Calculated properties

ordered Hg0.8Zn0.2Te(01-12) surface (R3m, No. 160), top layer Te, then Hg, Te, Hg and Te and, on the other side, top layer Hg, then Te, Hg, Te and Zn by r²SCAN+rVV10 => averaged surface energy E_surf 0.40 J/m², average tensile surface stress (τ11 + τ22)/2 0.1 N/m
FePS (P21/c), Cl on S's site by r²SCAN with HSE06 band edges => (+1/0) CTL above the VBM 0.74 eV, (+1/0) CTL below the CBM 0.46 eV
ThAl3 (P63/mmc), (0001) surface, ending in ThAl3 over ThAl3 by r2SCAN meta-GGA => work function Φ 3.84 eV
huntite-type LaSc3(BO3)4 by r2SCAN meta-GGA => ΔHf -3.30 eV atom⁻¹
Y2RuZn4 (P4/nmm), (001) surface, ending in half a plane of Y over Y by r2SCAN meta-GGA => work function Φ 2.86 eV
AgBiSCl2 (Cmcm), S on Cl's site, in the growth that favours it most by r²SCAN with HSE06 band edges => formation energy with the Fermi level at midgap 0.15 eV
ZnTe, Cl_{Te}–Cl_{Te} by HSE06 hybrid DFT (remark: the host may rearrange around Cl_Te–Cl_Te(-2); the host may rearrange around Cl_Te(-1)) => pair binding energy (positive means attraction) for Cl_{Te} (q = -1) + Cl_{Te} (q = -1) → (Cl_{Te}-Cl_{Te}) (q = -2) 0.14 eV
Cu2CdGeSe3S (Cm, No. 8), Al_{Ge} by HSE06 hybrid DFT => (0/-1) CTL above the VBM 0.04 eV, (0/-1) CTL below the CBM 0.98 eV
Ba2SnTe2Se2 (P21/m), (010) surface, ending in Se over Ba2SnTe2, from the bulk band edges by r²SCAN+rVV10 => electron affinity 4.32 eV
SrZnSi (P63/mmc), (10-11) surface, ending in Zn over Si by r2SCAN meta-GGA => work function Φ 3.66 eV
Ag2IrCl6 (R-3, No. 148) by r²SCAN+rVV10 => first-neighbor distance r(Ir–Cl) 2.33 Å, first-neighbor distance r(Ag–Cl) 2.68 Å
Sr3BiN (Pm-3m), self-trapped electron by r²SCAN+rVV10 (remark: no self-trapped carrier was found) => EST 0.00 eV